{"formula": "Ca₃Ag₂", "sg": "P4/mbm, No. 127", "case": "(100)-oriented surface, 16.0-Å-thick slab", "xc": "HSE12s+SOC", "calculated band gap [eV]": 0.00}
{"formula": "Ti₃Nb₃Pt₂", "sg": "R32, No. 155", "xc": "MACE-MPA-0 (machine-learned potential)", "C44 [GPa]": 74.25, "highest zone-center phonon frequency of the computed cell [cm^-1]": 269.3, "Poisson's ratio from the Hill-averaged bulk and shear moduli": 0.340, "polycrystalline longitudinal elastic wave velocity vl [km/s]": 5.479, "shear sound speed (polycrystalline) [km/s]": 2.698, "Debye temperature derived from elastic moduli [K]": 352.9}
{"formula": "NbGe", "case": "(001)-cut slab, ≈10 Å thick, Nb → Mn substitution at the outermost Nb sites", "xc": "HSE06", "calculated band gap [eV]": 0.00}
{"formula": "HfMo₂Ga₂", "case": "(100)-cut slab, ~10 Å thick, indexed on the ordered crystal's axes, outermost Ga replaced by Al", "xc": "GGA-PBEsol", "DOS near EF (about ±0.2 eV) [states/eV per atom]": 0.724}
{"formula": "TiZr2Ga2", "sg": "P4/mbm", "xc": "GGA-PBEsol", "polycrystalline longitudinal elastic wave velocity vl [km/s]": 5.827, "shear sound speed (polycrystalline) [km/s]": 3.409, "Debye temperature derived from elastic moduli [K]": 426.4}
{"formula": "Ag₆ZnGa", "sg": "P4/mmm, No. 123", "case": "neutral Hᵢ center, 32-atom host supercell", "xc": "r²SCAN", "DOS near EF (about ±0.4 eV) [states/eV per atom]": 0.263}
{"formula": "K₂HOCl", "sg": "P2₁/m, No. 11", "xc": "GGA-PBEsol", "remark": "without LO-TO splitting", "highest optical phonon frequency at Γ [cm^-1]": 3647}
{"formula": "YBiO₄", "sg": "C2/c, No. 15", "case": "(010)-oriented surface, 11.0-Å-thick slab", "xc": "HSE06", "electron affinity [eV]": 5.53}